Calculated properties

the gas-phase dissociative ionization e⁻ + EtOH → CH2OH + CH3⁺ + 2 e⁻ (parent molecule: ethanol) was studied in PBE0-D3(BJ)//ωB97X-D3(BJ), where its thermochemical threshold E<sub>th</sub>(0 K) equals 13.56 eV. Within CCSD(T)//ωB97X-D3(BJ), the reaction TaF<sub>2</sub>(OH)(g) + e⁻ → TaF<sub>2</sub>⁺(g) + OH⁻(g) + e⁻ (remark: not checked against measurements) is found to have a thermochemical threshold E<sub>th</sub>(0 K) of 11.93 eV. dissociative electron ionisation of an isolated WOBr3 molecule giving neutral WBr3, O⁺ and 2 outgoing electrons was studied in PBE0-D3(BJ)//ωB97X-D3(BJ) (remark: not checked against measurements), where its thermochemical threshold E<sub>th</sub>(0 K) equals 20.71 eV. Within PBE0-D3(BJ)//ωB97X-D3(BJ), the gas-phase dissociative electron attachment e⁻ + SnCl2(NCMe) → SnCl(NCMe) + Cl⁻ (NCMe: acetonitrile) (remark: not checked against measurements) is found to have a thermochemical threshold E<sub>th</sub>(0 K) of 0.51 eV. the gas-phase ion-pair formation e⁻ + CMe4 → CH2tBu⁺ (rearranged) + H⁻ + e⁻ (parent molecule: neopentane) was studied in CCSD(T)//ωB97X-D3(BJ) (remark: not checked against measurements), where its thermochemical threshold E<sub>th</sub>(0 K) equals 10.23 eV. the gas-phase dissociative electron attachment e⁻ + AuMe(PMe3) → AuMe⁻ + PMe3 was studied in B2GP-PLYP-D3(BJ)//ωB97X-D3(BJ) (remark: not checked against measurements), where its thermochemical threshold E<sub>th</sub>(0 K) equals 1.55 eV. Within ωB97M-V//ωB97X-D3(BJ), the gas-phase dissociative ionization e⁻ + AlMe(OSiH3) → AlMe⁺ + SiH3O + 2 e⁻ (remark: not checked against measurements) is found to have a thermochemical threshold E<sub>th</sub>(0 K) of 11.83 eV. the CO⁺ + FeI + 2e⁻ fragmentation channel of gas-phase FeI(CO) under electron impact was studied in PBE0-D3(BJ)//ωB97X-D3(BJ) (remark: not checked against measurements; a ground state's spin is unsure), where its thermochemical threshold E<sub>th</sub>(0 K) equals 15.80 eV.